crystal & symmetry & case & method & remark & result & measured \\
\hline
BaNi3Si & P4/nmm & on the lattice of BaAu3Si & r2SCAN+rVV10 & - & net spin moment 0.41 μ_B/atom & - \\
SrBi2TiO6 & R3 & - & PBEsol & - & harmonic average of the effective mass of holes over crystal directions 2.472 m_0 & - \\
C$_{14}$H$_4$S$_{12}$ & P2$_1$ & - & r2SCAN+D3(BJ) & - & ΔH$_f$ 0.23 eV atom⁻¹ & - \\
Zr$_2$PtNi$_3$In$_2$ intermetallic & P$\bar{4}$m2 & - & PBEsol & - & mean atomic volume 15.8 Å3/atom & - \\
ZrTaReMoS$_8$ & Pmm2 & - & HSE06+D3(BJ) & - & theoretical electronic band gap 0.00 eV & - \\
Ga$_2$AlAs$_3$ (gallium aluminum arsenide) & Cm & - & r2SCAN & - & harmonic average of the effective mass of holes over crystal directions 0.194 m_0; energy per atom referenced to the Cmc21-ordered phase with 33% unlike pairs 0.568 meV atom⁻¹ & - \\
RhPt2AlGa & Cmmm & +2.4% biaxial strain in the (100) plane & r2SCAN & - & mean atomic volume 15.0 Å3/atom & - \\
Pt$_5$NiGeSi$_2$ & I$\bar{4}$m2 & - & PET-OMat-S (machine-learned potential) & - & lowest zone-center optical phonon frequency (negative if imaginary) 55.81 cm-1 & - \\
Ti$_8$CoZn$_3$ intermetallic & P4/mmm & - & PBEsol+DMFT & - & theoretical electronic band gap 0.00 eV & - \\
α-B & - & uniaxial strain ε = -0.8% along [11$\bar{2}$0] & HSE06 & - & theoretical lowest direct band-gap energy E$_{dir}$ 2.370 eV; harmonic average of the effective mass of holes over crystal directions 0.268 m_0; strain energy per atom 0.709 meV atom⁻¹; applied uniaxial stress (σ > 0 for tension) -3.857 GPa & B (amorphous): smallest direct gap 1.38 eV (film, from spectral dependence of imaginary permittivity, optical constants); unstrained B (β-rhombohedral, R-3m): hole mass 1.8 m_e \\
SrCuF$_4$ (strontium copper fluoride) & I4$_1$/a & - & PBEsol & - & volumetric mass density 4.408 g/cm3; ⟨d$_{NN}$⟩ 1.991 Å; a 5.650 Å; length of lattice vector c 10.72 Å; average of the 4 shortest interatomic distances from the Cu site 1.901 Å & - \\
FeRh$_2$Zn intermetallic & P4/mmm & - & PET-OMat-S (machine-learned potential) & - & bulk modulus K 177 GPa & - \\
Si-V & - & initial symmetry P6/mmm & OFR2 & - & theoretical electronic band gap 0.00 eV & Si (Fd-3m): band gap 1.11 eV (300 K) \\
LiNaPb$_2$Cl$_6$ (lithium sodium lead chloride) & R3 & - & PBEsol & - & ΔH$_f$ -1.43 eV atom⁻¹ & - \\
MgY$_2$Ag intermetallic & Fm$\bar{3}$m & - & rSCAN & doubtful: it includes the strain energy of another functional's geometry & ΔH$_f$ -0.18 eV atom⁻¹ & - \\
CrSbO$_4$ & Cmmm & - & r2SCAN & - & Θ$_D$ (elastic) 665.8 K & - \\